Calculated properties

the reaction Al(acac)(CH3)2* → Al(CH3)2* + acac* on Ru(10-15), acac: acetylacetonate; optB88-vdW//rev-vdW-DF2 (remark: this method puts whole depositions too far uphill); ΔE_rxn (species adsorbed separately): -0.24 eV
the reaction Mo(PF3)* → Mo* + PF3* on Mo(110); r2SCAN+rVV10//rev-vdW-DF2 (remark: this method puts whole depositions too far uphill); ΔE_rxn (species adsorbed separately): 0.32 eV